First-principles data

## regular Si-N bond near the interface of nitrided SiO₂ on Si(001), 0.0 Å into the amorphous SiO2 from interface 2, total charge 0, reaction: Si-N + H2 → Si-H + H-N
r2SCAN + harmonic transition-state theory results
remark: one path at one site in one model; only H's modes are counted; no tunnelling; not checked against measurements
H/D KIE for the forward step at 125 °C: 2.0
H/D KIE for the forward step at 400 °C: 2.0
H/D KIE for the reverse step at 125 °C: 3.8
H/D KIE for the reverse step at 400 °C: 2.5

## normal Si-O bond in the near-interface region of SiO₂ on the polar faces of Al₀.₂₅Ga₀.₇₅N, 1.6 Å into the amorphous SiO2 from interface 1, the metal face, (0001), of Al0.25Ga0.75N against SiO2, total charge 0, reaction: Si-O + HF → Si-F + H-O
r2SCAN + harmonic transition-state theory results
remark: one path at one site in one model; may include a change elsewhere in the stack; only H's modes are counted, with one too many at the saddle; no tunnelling; not checked against measurements
H/D KIE for the forward step at 125 °C: 0.6
H/D KIE for the forward step at 400 °C: 0.8
H/D KIE for the reverse step at 125 °C: 1.4
H/D KIE for the reverse step at 400 °C: 1.2

## DB_In (back bonds to 2 P + 1 O) near the Al₂O₃/InP interface on the In-terminated (001) face of InP, 0.4 Å into the InP from interface 2, the lower cation-terminated (001) face of InP against Al2O3, total charge 0, reaction: In• + HCl → In-Cl + H
r2SCAN + harmonic transition-state theory results
remark: one path at one site in one model; the released atom ends up bonded, not free; may include a change elsewhere in the stack; only H's modes are counted; no tunnelling; not checked against measurements
H/D KIE for the forward step at 125 °C: 2.7
H/D KIE for the forward step at 400 °C: 1.9
H/D KIE for the reverse step at 125 °C: 3.4
H/D KIE for the reverse step at 400 °C: 2.1

## a Si dangling bond (backed by three O) near the interface of SiO2 on Si0.5Ge0.5(001) strained to Si, 3.6 Å into the amorphous SiO2 from interface 2, total charge 0, reaction: Si-Cl + H2O → Si-OH + HCl
r2SCAN + harmonic transition-state theory results
remark: one path at one site in one model; the reactants have a lower arrangement; only H's modes are counted, with one too many at the saddle; no tunnelling; not checked against measurements
H/D KIE for the forward step at 125 °C: 1.1
H/D KIE for the forward step at 400 °C: 1.0

## oxygen vacancy near the a-Al₂O₃/a-SiO₂ interface, 0.9 Å into the amorphous SiO2 from interface 1, total charge +1, reaction: Si-H-Si → Si-Si + H on a nearby anion
r2SCAN + harmonic transition-state theory results
remark: one path at one site in one model; only H's modes are counted; no tunnelling; not checked against measurements
H/D KIE for the forward step at 125 °C: 2.3
H/D KIE for the forward step at 400 °C: 1.7
H/D KIE for the reverse step at 125 °C: 4.0
H/D KIE for the reverse step at 400 °C: 2.4

## Ge dangling bond with two Ge and one O back bonds near the Ge(001)/GeO₂ interface, 0.9 Å into the Ge from interface 1, total charge 0, reaction: Ge• + NH3 → Ge-NH2 + H
r2SCAN + harmonic transition-state theory results
remark: one path at one site in one model; the bonds that change differ from those named; the released atom ends up bonded, not free; only H's modes are counted; no tunnelling; not checked against measurements
H/D KIE for the forward step at 125 °C: 5.3
H/D KIE for the forward step at 400 °C: 2.7
H/D KIE for the reverse step at 125 °C: 2.1
H/D KIE for the reverse step at 400 °C: 1.7

## regular Al-Sn bond near the interface of amorphous Al₂O₃ on SnO(001), 0.7 Å into the SnO from interface 1, total charge 0, reaction: Al-Sn + NH3 → Al-NH2 + H-Sn
r2SCAN+rVV10 + harmonic transition-state theory results
remark: one path at one site in one model; may include a change elsewhere in the stack; only H's modes are counted; no tunnelling; not checked against measurements
H/D KIE for the forward step at 125 °C: 4.9
H/D KIE for the forward step at 400 °C: 2.6
H/D KIE for the reverse step at 125 °C: 1.7
H/D KIE for the reverse step at 400 °C: 1.5

## an O vacancy near the interface of HfO2 on Ga-terminated GaAs(001), 0.1 Å into the GaAs from interface 1, the upper cation-terminated (001) face of GaAs against HfO2, total charge 0, reaction: the O vacancy + H2 → 2 H on its cations
r2SCAN + harmonic transition-state theory results
remark: one path at one site in one model; only H's modes are counted; no tunnelling; not checked against measurements
H/D KIE for the forward step at 125 °C: 2.6
H/D KIE for the forward step at 400 °C: 2.2

## an O vacancy near the interface of HfO2/SiO2 on Si(110), 1.5 Å into the amorphous HfO2 from interface 2, the first interface of SiO2 with HfO2, total charge +1, reaction: H in the O vacancy → the vacancy + H on a nearby anion
r2SCAN + harmonic transition-state theory results
remark: one path at one site in one model; only H's modes are counted; no tunnelling; not checked against measurements
H/D KIE for the forward step at 125 °C: 1.9
H/D KIE for the forward step at 400 °C: 1.6
H/D KIE for the reverse step at 125 °C: 3.7
H/D KIE for the reverse step at 400 °C: 2.3

## Si3≡Si• dangling bond near the HfO₂/Si(001) interface, 0.6 Å into the Si from interface 1, the upper (001) face of Si against HfO2, total charge -1, reaction: Si-H → H in one of that atom's back bonds
r2SCAN + harmonic transition-state theory results
remark: one path at one site in one model; a carrier stays in the bands, so the reacting atoms have another charge; only H's modes are counted; no tunnelling; the same calculation in HSE06 missed its lab check
H/D KIE for the forward step at 125 °C: 1.8
H/D KIE for the forward step at 400 °C: 1.6

## Si dangling bond with two Si and one O back bonds near the Si(001)/Al₂O₃ interface, 0.6 Å into the Si from interface 2, the lower (001) face of Si against Al2O3, total charge 0, reaction: Si-F + H2O → Si-OH + HF
r2SCAN + harmonic transition-state theory results
remark: one path at one site in one model; an end point may not be fully relaxed; only H's modes are counted, with one too many at the saddle; no tunnelling; not checked against measurements
H/D KIE for the forward step at 125 °C: 1.4
H/D KIE for the forward step at 400 °C: 1.2

## As_2O≡Ga• near Al₂O₃ on cation-terminated In₀.₅Ga₀.₅As(001), 0.5 Å into the In0.5Ga0.5As from interface 1, the upper cation-terminated (001) face of In0.5Ga0.5As against Al2O3, total charge -1, reaction: Ga-H → H in one of that atom's back bonds
r2SCAN + harmonic transition-state theory results
remark: one path at one site in one model; the bonds that change differ from those named; a carrier stays in the bands, so the reacting atoms have another charge; only H's modes are counted, with one too many at the saddle; no tunnelling; not checked against measurements
H/D KIE for the forward step at 125 °C: 1.5
H/D KIE for the forward step at 400 °C: 1.2

## a regular Al-O bond near the interface of Al2O3 on 4H-SiC(0001), 1.3 Å into the amorphous Al2O3 from interface 1, the Si face, (0001), of 4H-SiC against Al2O3, total charge 0, reaction: Al-O + H2 → Al-H + H-O
r2SCAN + harmonic transition-state theory results
remark: one path at one site in one model; the bonds that change differ from those named; only H's modes are counted; no tunnelling; not checked against measurements
H/D KIE for the forward step at 125 °C: 3.2
H/D KIE for the forward step at 400 °C: 2.4
H/D KIE for the reverse step at 125 °C: 4.1
H/D KIE for the reverse step at 400 °C: 2.5

## O vacancy near the interface between monoclinic HfO₂(001) and amorphous SiO₂, HfO₂ on top, 0.6 Å into the amorphous SiO2 from interface 2, total charge +1, reaction: H in the O vacancy → the vacancy + H on a nearby anion
r2SCAN + harmonic transition-state theory results
remark: one path at one site in one model; only H's modes are counted, with one too many at the saddle; no tunnelling; not checked against measurements
H/D KIE for the forward step at 125 °C: 0.7
H/D KIE for the forward step at 400 °C: 0.8

## oxygen vacancy near the a-Hf₀.₅Zr₀.₅O₂/a-SiO₂ interface, 2.7 Å into the amorphous Hf0.5Zr0.5O2 from interface 1, total charge +1, reaction: H in the O vacancy → the vacancy + H on a nearby anion
r2SCAN + harmonic transition-state theory results
remark: one path at one site in one model; only H's modes are counted; no tunnelling; not checked against measurements
H/D KIE for the forward step at 125 °C: 0.7
H/D KIE for the forward step at 400 °C: 1.0
H/D KIE for the reverse step at 125 °C: 1.6
H/D KIE for the reverse step at 400 °C: 1.4